First-principles data

## Ta4Os2B3 [Cmcm]
PBE results
magnetic moment: 0.00 μB/atom

## orthorhombic CoSbS₃ [Pnma]
r2SCAN+rVV10 results
magnetic moment: 0.00 μB/atom

## Fe4Ni2B3 [I4/mcm]
r2SCAN results
magnetic moment: 1.11 μB/atom

## orthorhombic LiFe₃O₄ (lithium iron oxide) [Pmmn]
r2SCAN+U results
magnetic moment: 0.00 μB/atom

## monoclinic cesium diuranate (Cs₂U₂O₇) [C2/m]
r2SCAN results
magnetic moment: 0.00 μB/atom

## CaAl2Si2-type BaCd₂As₂ [P3̄m1]
r2SCAN results
magnetic moment: 0.00 μB/atom

## cubic Ni-Rh-Zn compound NiRhZn₂ [Fm3̄m]
r2SCAN results
magnetic moment: 0.00 μB/atom

## tetragonal AgBi(SeO₄)₂ [I4̄]
HSE06 results
magnetic moment: 0.00 μB/atom